formula  method  remark  reaction threshold energy from thermochemistry at 0 K [eV]
the gas-phase dissociative ionization e⁻ + SnMe2(OH)2 → SnMe2(OH)⁺ + OH + 2 e⁻  PBE0-D3(BJ)//ωB97X-D3(BJ)  not checked against measurements  10.51